{"formula": "tetragonal Cu2MgSnSe4", "sg": "I-42m, no. 121", "xc": "the study of doping limits (r2SCAN+rVV10, against HSE06's band edges)", "VBM-referenced Fermi energy at the hole-doping limit [eV]": 0.12, "depth of the n-type pinning level below the bottom of the conduction band [eV]": 0.36}
{"formula": "NaB6", "sg": "Pm-3m", "xc": "DFT (r2SCAN)", "incompressibility [GPa]": 140}
{"formula": "monoclinic LiSnTe2", "sg": "C2/c, no. 15", "case": "(24-1)-oriented surface", "xc": "r2SCAN+rVV10", "work function Φ [eV]": 4.78}
{"formula": "Cu3Sn", "sg": "Cmcm", "xc": "DFT (r2SCAN)", "ρ [g/cc]": 9.15, "E_compound − E_competing phases [meV per atom]": 30, "E_coh [eV per atom]": 3.71, "density of states at the Fermi level [per eV per atom]": 0.23, "measured": "Cu3Sn (phase not stated): density 8.9 g/cm³ (298 K)"}
{"formula": "monoclinic Sn3GeO5", "sg": "P2_1, no. 4", "xc": "DFT (r2SCAN)", "mean atomic volume [Å³/atom]": 16.5}
{"formula": "monoclinic HgZrS2", "sg": "C2/m, no. 12", "xc": "HSE06+D3", "mean atomic volume [Å³/atom]": 23.9}
{"formula": "CdBe4Te5", "sg": "I-4", "case": "start: r²SCAN", "xc": "G₀W₀@r2SCAN", "smallest vertical quasi-particle gap at the G₀W₀ level with an r²SCAN reference [eV]": 3.77, "minimum direct gap minus fundamental gap from G0W0 on top of r2SCAN [eV]": 0.41}
{"formula": "Y11Mg9Co4", "sg": "Cmmm", "case": "(100) surface", "xc": "DFT (r2SCAN)", "work function Φ [eV]": 3.09}